Computed values

According to DFT (PBEsol), tetragonal hafnium oxide has an a-axis length of 3.552 Å, a unit cell dimension c of 5.131 Å, a theoretical density of 10.80 g/cm3, a mean nearest-neighbour (NN) spacing of 2.057 Å, a d$_{min}$(Hf–first shell) of 2.057 Å and a largest Hf–ligand distance in the first coordination shell of 2.057 Å. Experimentally, HfO2 (tetragonal, P42/nmc) has a density of 10010 kg/m³.
At the r2SCAN+rVV10 level, ZnSiN2 (space group R3m) shows an E$_{form}$ of -0.69 eV per atom.